Computed values

r2SCAN+rVV10 gives SnHgAg2Te2S2 (space group C2, No. 5) (remark: without LO-TO splitting) a highest Γ-point phonon frequency of 326 cm-1. r2SCAN+rVV10 gives HgC4N2H4Br2 (space group C2/m, No. 12) (remark: without LO-TO splitting) a highest Γ-point phonon frequency of 3180 cm-1. DFT (r2SCAN) predicts that SnLa2O5 (space group Pnma, No. 62) (remark: without LO-TO splitting) has a highest Γ-point phonon frequency of 700 cm-1. DFT (r2SCAN) gives ordered Mg0.75Hg0.25O (space group Cmmm, No. 65) (remark: without LO-TO splitting) a highest Γ-point phonon frequency of 579 cm-1. DFT (r2SCAN) gives CdSbS2Br (space group C2/m, No. 12) (remark: without LO-TO splitting) a highest Γ-point phonon frequency of 325 cm-1. DFT (r2SCAN) predicts that BaPtSbO6 (space group P312) (remark: without LO-TO splitting) has a highest Γ-point phonon frequency of 653 cm-1. DFT (r2SCAN) predicts that SrTi2O5 (space group Cmcm) (remark: without LO-TO splitting) has a highest Γ-point phonon frequency of 728 cm-1. DFT (r2SCAN) gives LiSiBO4 (space group I-4, No. 82) (remark: without LO-TO splitting) a highest Γ-point phonon frequency of 1003 cm-1. DFT (r2SCAN) gives CuMgGe2O6 (space group C2/c) (remark: has imaginary modes; without LO-TO splitting) a highest Γ-point phonon frequency of 832 cm-1. DFT (r2SCAN) predicts that Pb3NiLu5 (space group P6_3/mcm, No. 193) (remark: has imaginary modes; without LO-TO splitting) has a highest Γ-point phonon frequency of 168 cm-1. r2SCAN+rVV10 gives Bi2GeSe4 (space group R-3m) (remark: without LO-TO splitting) a highest Γ-point phonon frequency of 188 cm-1. DFT (r2SCAN) gives pseudowollastonite (CaSiO3) (space group C2/c) (remark: without LO-TO splitting) a highest Γ-point phonon frequency of 1171 cm-1.